## tetragonal RuO₂ (P4₂/mnm), Cl interstitial, Cl kicks out one O and occupies its site, Cl₂ partial pressure of 1 bar, neglecting compound formation
r²SCAN+rVV10 on rescaled r²SCAN geometries results
remark: not checked against measurements; run without spin, though r2SCAN would give the crystal moments
log₁₀ ceq (dissolved Cl atoms per host atom, T = 100 °C): -72.9
log₁₀ ceq (dissolved Cl atoms per host atom, T = 400 °C): -42.5
log₁₀ ceq (dissolved Cl atoms per host atom, T = 800 °C): -28.4

## clean Mo(110), surface Mo atom (bonded to H and 10 Mo, and to Si of the adsorbate; level with the adsorbate-free surface's top heavy atom) beside intact adsorbed SiH2, coverage 0.89 × 10¹⁴ cm⁻²
r²SCAN+rVV10 results
remark: at best metastable, as a reacted form is lower
Mo-H bond distance: 1.83 Å
smallest bonded Mo–Mo distance: 2.68 Å
max. Mo-Mo bond distance: 3.23 Å
r(Mo_surf–Si_ads): 2.47 Å

## a-GaZnO (Ga:Zn = 1:5), Zn atom (bonded to 4 O; 3.16 Å from the defect) at an O vacancy (charge 0; the missing O was bonded to 4 Zn; nearest metals Zn at 1.6 Å, Zn at 1.7 Å, Zn at 1.9 Å, Zn at 2.4 Å and Zn at 3.1 Å)
LAK on r²SCAN geometries results
remark: such values missed their lab check; a learned potential made the glass; the sign means little, as η is near 1
⁶⁷Zn quadrupole coupling constant (C_Q): -17.3 MHz

## bare Cu2O(111), C atom (in C2H5; bonded to 3 H and C) of reacted GaEt3 (split into C4H10Ga (on O) and C2H5CuO (with CuO from the slab, with no bond to the surface)), coverage 0.81 per nm²
PBEsol ΔSCF on r²SCAN+rVV10 geometries results
remark: its lab check passed, but had no case like this; another termination may be more stable; the surface is metastable, as it has a lower form; includes a rearrangement of the slab; other products may be lower
BE(C 1s) relative to E_vac of the surface prior to adsorption (single-line experimental calibration): 289.56 eV

## zinc blende GaAs (F4̄3m), vacancy–Be complex (V_As–Be_Ga), net charge +1, electron spin 1/2, roughly Cs local symmetry
HSE results
remark: this charge is never the stable one
net unpaired spin on all arsenic atoms combined: 0.25 electrons
net unpaired spin on all beryllium atoms combined: 0.03 electrons
net unpaired spin on all gallium atoms combined: 0.72 electrons

## Ir (Fm-3m), cleavage through a sheet of Os on Ir sites in the (111) plane, 3.91 Os per nm² or 1 per 4 primitive cells of the plane, neutral cell, cut between atomic planes 2.22 Å apart
r²SCAN results
decohesion energy without relaxation at a separation of 0.25 Å beyond the equilibrium interplanar spacing: 0.592 J/m^2
decohesion energy without relaxation at a separation of 0.45 Å beyond the equilibrium interplanar spacing: 1.446 J/m^2
decohesion energy without relaxation at a separation of 0.65 Å beyond the equilibrium interplanar spacing: 2.302 J/m^2
decohesion energy without relaxation at a separation of 0.9 Å beyond the equilibrium interplanar spacing: 3.205 J/m^2
decohesion energy without relaxation at a separation of 1.4 Å beyond the equilibrium interplanar spacing: 4.358 J/m^2
decohesion energy without relaxation at a separation of 2.2 Å beyond the equilibrium interplanar spacing: 5.067 J/m^2

## gas-phase dissociative electron attachment e⁻ + nacnac → CH3NC(CH3)CHC(CH3)NCH2⁻ + H, parent molecule: the neutral radical of the N,N'-dimethyl-2,4-pentanediiminato ligand
CCSD(T)//ωB97X-D3(BJ) results
remark: not checked against measurements
minimum energy thermochemically required for the reaction at 0 K: 1.61 eV

## monoclinic ZrO₂, O vacancy, threefold-coordinated O site, +2 charge state, free-carrier scattering neglected, defect concentration 1×10²⁰ cm⁻³
HSE06 (partly with r²SCAN force constants) + T-matrix and Boltzmann transport results
remark: the same calculation in r2SCAN missed its lab check on dopants that give free carriers; the defect's scattering is probably a little low; the host's anharmonic force constants fit less well than usual; a lower structure may have been missed; this charge state may not be the stable one
mean phonon relaxation rate due to defect scattering at 1.5 THz: 2.9 ns⁻¹
mean phonon relaxation rate due to defect scattering at 2 THz: 9.4 ns⁻¹
mean phonon relaxation rate due to defect scattering at 3 THz: 73 ns⁻¹
mean phonon relaxation rate due to defect scattering at 4 THz: 140 ns⁻¹
mean phonon relaxation rate due to defect scattering at 6 THz: 150 ns⁻¹

## amorphous In-Ga oxide (In:Ga = 1:1), Ga atom (with a share of the trapped electrons; neighbours O at 1.83, 1.85 and 1.85 Å; nearest metal In at 2.79 Å; 1.63 Å from the defect) at an O vacancy with one H 4.3 Å away (charge -1; as H on metal; the missing O was bonded to 1 In and 2 Ga; the metals nearest to the vacant site are Ga at 1.6 Å, Ga at 1.7 Å, In at 1.8 Å, Ga at 2.7 Å and Ga at 4.2 Å)
r²SCAN results
remark: not checked against measurements; a learned potential made the glass; metals trap two of the electrons, and in HSE06 such forms are almost never as stable as charge +1; without the cell's charged background, about 0.2 eV higher per unit of positive charge; with the core hole its sign may differ
initial-state ΔBE(Ga 1s) vs. the Ga mean in the defect-free film: 0.01 eV
initial-state chemical shift of the Ga 1s XPS binding energy from the same atom's defect-free value: 0.34 eV

## amorphous In-Ga-Zn oxide (In:Ga:Zn = 3:1:2), In atom (bonded to 6 O; 3.92 Å from the defect) (the lower in coupling of 2 such) at interstitial H (charge -1; as H on metal; nearest metals Zn at 1.7 Å, In at 1.9 Å, In at 2.2 Å, In at 2.8 Å and In at 3.2 Å)
r²SCAN results
remark: such values missed their lab check, which had only other elements; a learned potential made the glass; usually not the lowest form at this charge
¹¹⁵In quadrupolar coupling constant C_Q: -294 MHz
EFG asymmetry parameter η: 0.73

## a-GaZnO (Ga:Zn = 1:1), Zn atom (bonded to 4 O; 2.61 Å from the defect) at an O vacancy holding two H (charge +2; as one H on metal and a hydroxyl; the missing O was bonded to 2 Ga and 1 Zn; nearest metals Ga at 1.8 Å, Zn at 2.2 Å, Ga at 2.9 Å, Zn at 3.1 Å and Ga at 3.2 Å)
HSE06 on r²SCAN geometries results
remark: such values missed their lab check; a learned potential made the glass
⁶⁷Zn quadrupole coupling constant (C_Q): 28.5 MHz

## isolated slab with 6 metal-atom layers built from bulk ferroelectric Pca21 Hf₀.₅Zr₀.₅O₂ in the (001) orientation, polar axis ∥ c, Hf–Zr alternating planes, 1×2 cell, 2(OH⁻ on +P face + H⁺ on −P face), 2 Dy on Hf and 1 V_O per 53 Å² cell, dopants at the +P surface, in its outermost cation layer
one-shot HSE06 on r²SCAN+rVV10 orbitals and geometries results
remark: not checked against measurements; includes a lasting rearrangement of the host
Dy solution energy with bixbyite Dy₂O₃ as the Dy source and monoclinic HfO₂ as the sink: -0.248 eV per Dy

## α-cristobalite SiO₂(101) with a single-silanol surface concentration of 4.9 × 10¹⁴ cm⁻², reaction O-GaMe2* + tBuOH → O-GaMe(OtBu)* + CH4 (co-reactant's ligand exchange; following O-H* + GaMe3 → O-GaMe2* + CH4; the grafted Ga is bonded to one O and one OH of the surface), computational cell spanning 1.63 nm^2
HSE06-D3(BJ)//r²SCAN+rVV10 results
remark: r2SCAN+rVV10 missed its lab check on barriers
ΔE‡ relative to the adsorbed reactants: 1.26 eV
transition-state energy relative to the separated reactants: 0.20 eV
backward activation energy from the adsorbed product complex: 1.15 eV

## Re_2 adsorbed on pristine CoSi₂(111) with an outermost Si-Co-Si trilayer, lowest-energy structure lying parallel to the surface
r²SCAN+rVV10 results
minimum Re–Re distance within the cluster: 2.27 Å
nearest-neighbour distance to surface Co: 2.36 Å
cluster net charge from Bader analysis: -0.22 e
total Hirshfeld spin moment of the cluster: 0.0 μB
cluster adhesion energy referenced to the unrelaxed gas-phase cluster in its supported shape (positive means bound): 8.40 eV

## Ti substituting for W at the coincidence interface of tetragonal WSi₂(110) with Si-terminated 3C-SiC(111), solute in place of W, 1.3 Å away from the interface plane, areal density one solute per 0.71 nm², 4:9 cell matching, rotation angle 0.2°, SiC in-plane strains of -1.7% and -2.5%
r²SCAN results
remark: not checked against measurements; an idealized interface, with no sites tried inside the SiC
segregation energy E_seg (zero: solute substituting in bulk WSi₂, negative: bound): 0.03 eV

## Zn2SnO4 (P4122), interstitial Ag
r²SCAN with HSE06 band edges results
remark: a lower state may be missing; such peaks were too low in GaN
emission maximum assuming radiative electron capture by a center of charge +2: 1.32 eV

## cubic Ge (Fd3̄m), Fe substituting for Ge at the 30° Shockley partial, Burgers vector 1/6⟨112⟩, line along ⟨110⟩, glide plane (111), core structure: glide set, with its core atoms paired along the line, one defect per 16.1 Å of line
dielectric-dependent r²SCAN hybrid on r²SCAN geometries results
remark: the same calculation in r2SCAN missed its lab check in Si; an electronic state is unsure
binding energy to the dislocation in charge state -1 (positive = attractive): 0.62 eV

## substitutionally doped 2H-MoTe₂ (P63/mmc, I on Te, site fraction 6.25%, N_I = 1.6×10²¹ cm⁻³), bulk layered crystal, periodic neutral dopants, undoped r2SCAN+rVV10 lattice, site symmetry 3m, no SOC
r²SCAN on r²SCAN+rVV10 geometries results
remark: not checked against measurements; another form is close in energy, and other methods may prefer it; its carriers are neither clearly free nor bound
computed in-gap impurity band centroid above the valence band edge: 0.74 eV
computed E_bottom(in-gap impurity band) − EV: 0.41 eV
computed maximum energy of the in-gap impurity band (IB), referenced to Ev: 1.24 eV
degree of filling of the impurity band in the forbidden gap: 47 %
I-projected weight of the in-gap impurity band: 3 %
degree of localisation of the in-gap impurity band on the atoms neighbouring I: 65 %

## one Sc atom on suspended single-layer 1H-MoSe₂ with one O substituting for Se on the upper side
rev-vdW-DF2 on r²SCAN+rVV10 geometries results
remark: the same calculation in r2SCAN+rVV10 missed its lab check
E_sheet + E_free atom − E_sheet+atom at the most stable site: 3.52 eV
penetration transition-state energy vs. free atom: -0.76 eV
ΔE at the most stable site, relative to an adatom on the defect-free sheet: -1.64 eV
energy difference between the penetration transition state and an adatom on the pristine sheet, positive if the transition state is higher: 1.12 eV

## zinc blende AlAs (F4̄3m), Al on the As site, N↑ − N↓ equivalent to 2 μB at q = +2 and 3 μB at q = +1
HSE results
remark: one charge is never the lowest (negative U); such barriers missed their lab check, and real ones can be far lower
hole capture barrier Eb (classical, CCD, initial charge state q = +1): 0.10 eV

## reaction Rh(C2H4)2(Cp)* + H* → Rh(C2H4)2* + CpH* on Rh(211) precovered with 11.2 H per nm², periodic surface cell of 1.78 square nanometres
rev-vdW-DF2 results
remark: this method missed its lab check on clean surfaces' barriers; an adsorbate's ring lies on the surface, and has nearly left its metal; an adsorbed state may be short-lived; only an estimate, as no saddle converged
energy barrier measured from the isolated adsorbed reactants: 0.69 eV

## monoclinic Ga₂O₃, W incorporated on the Ga sublattice, charge +1, spin 1, on the Ga site with 6 O at a mean 2.00 Å, about C1 symmetry, nucleus: Ga with 6 O at 1.91 to 2.13 Å, 3.13 Å from the atom with the most spin
DD-PBE0 on HSE06 geometries results
remark: the isotropic part lacks core polarization
A_iso(⁶⁹Ga): 95.8 MHz
dipolar hyperfine coupling T(⁶⁹Ga) (A∥ = A_iso + 2T): 1.49 MHz

## SiO₂ (nitrided) on SiC (4H polytype, (112̄0) plane), N atom (bonded to 1 H at 1.03 Å and 3 Si at 1.84 to 1.90 Å; bonded to the added H; 0.8 Å into the 4H-SiC from the interface) at interstitial H (charge +1; 0.1 Å into the amorphous SiO2 from the interface) in a stack
r²SCAN ΔSCF on HSE06 geometries results
remark: atoms' shifts narrowly missed their lab check; one small model of the interface
ΔEB(N 1s) relative to the same atom in the defect-free system: 2.83 eV

## Zn-substituted m-phase ZrO₂ (P21/c) with a Zn cation fraction of 3.12% and a compensating O-vacancy fraction of 1.56%, epitaxially strained to the (001) plane of the polar phase at -2% biaxial strain, in its own lowest-energy orientation, single Zr₃₁ZnO₆₃ SQS
r²SCAN+rVV10 results
remark: not checked against measurements
relative energy with respect to the ferroelectric Pca2_1 film: -24.7 meV per formula unit